Calculated properties

Q: What does revPBE give for AuGaH4 (Cmmm)?
A: The density of states within about 0.2 eV of the Fermi energy is 0.008 states/eV per atom.